a-SiO2 with OH coverage of 4.1 nm⁻², Si atom (in C4H12NSi; bonded to 2 H and N, and to O of the surface) of the adsorbed product of the step O-H* + SiH2(NHtBu)2 → O-SiH2(NHtBu)* + tBuNH2, coverage 0.69 per nm²
functional: HSE06 ΔSCF on r²SCAN+rVV10 geometries
remark: not checked against measurements; one small patch, and a learned potential made the glass; the surface is metastable, as it has a lower form; the product may have lower forms
core-level Si 2p3/2 binding-energy shift (relative to Si bonded to 2 H and 2 N in gaseous SiH2(NHtBu)2): 1.19 eV